DFT results

Within PW6B95-D3(BJ)//ωB97X-D3(BJ), the reactant complex of the gas-phase reaction Mo(N(CH3)2)4 + Si(OH)(NH2)3 → Mo(OSi(NH2)3)(N(CH3)2)3 + HN(CH3)2 (singlet; second reactant: a molecular model of a silanol on nitride; surface modeled: silicon nitride) (remark: not checked against measurements; spin-contaminated) is found to have an enthalpy relative to the separated reactants at 298 K of -30.3 kJ/mol.
Within ωB97M-V//ωB97X-D3(BJ), the product complex of the gas-phase ligand exchange Al(CH3)2Cl + Al(N(CH3)2)3 → Al(N(CH3)2)(CH3)2 + Al(N(CH3)2)2Cl (spin singlet) (remark: not checked against measurements) is found to have an enthalpy relative to the separated reactants at 298 K of -247.7 kJ/mol.
an intermediate of the gas-phase ligand exchange Ir(CH2CHCHCH2)Cp + AlCl3 → Ir(CH2CHCHCH2)Cl + AlCpCl2 (singlet, with both the old and the new bonds) was studied in ωB97M-V//ωB97X-D3(BJ) (remark: not checked against measurements), where its enthalpy relative to the separated reactants at 298 K equals 2.9 kJ/mol.
an intermediate of the gas-phase silylation Ni(CH2CHCH2)Cp + Si2Cl6 → Ni(SiCl3)Cp + SiCl3CH2CHCH2 (singlet state, reacting bonds present: old Ni–C and new Ni–Si only) was studied in PBE0-D3(BJ)//ωB97X-D3(BJ) (remark: not checked against measurements), where its enthalpy relative to the separated reactants at 298 K equals -22.3 kJ/mol.
the reactant complex of the gas-phase abstraction Co(Me-amd)2 + H → Co(CH3NC(CH2)NCH3)(Me-amd) + H2 (quintet; Me-amd: N,N'-dimethylacetamidinate) was studied in PW6B95-D3(BJ)//ωB97X-D3(BJ) (remark: not checked against measurements), where its enthalpy relative to the separated reactants at 298 K equals -2.1 kJ/mol.
the reactant-side complex along the gas-phase abstraction path from Ta(CH$_3$O)$_5$ + CH$_3$ to Ta(CH$_3$O)$_4$(HCHO) + CH$_4$ (spin multiplicity 2) was studied in r2SCAN-D4//ωB97X-D3(BJ) (remark: not checked against measurements), where its enthalpy relative to the separated reactants at 298 K equals -6.4 kJ/mol.
Within PW6B95-D3(BJ)//ωB97X-D3(BJ), the prereaction complex for gas-phase formation of WO$_2$(NH$_2$)$_2$ and HCl from WO$_2$(NH$_2$)Cl and NH$_3$ by protonolysis (spin singlet) (remark: not checked against measurements) is found to have an enthalpy relative to the separated reactants at 298 K of -63.1 kJ/mol.
Within PBE0-D3(BJ)//ωB97X-D3(BJ), the product complex for the gas-phase ligand-exchange reaction Sn(CH$_3$)$_2$Cl$_2$ + Al(CH$_3$)$_3$ → Sn(CH$_3$)$_3$Cl + Al(CH$_3$)$_2$Cl (spin singlet) (remark: not checked against measurements) is found to have an enthalpy relative to the separated reactants at 298 K of -128.7 kJ/mol.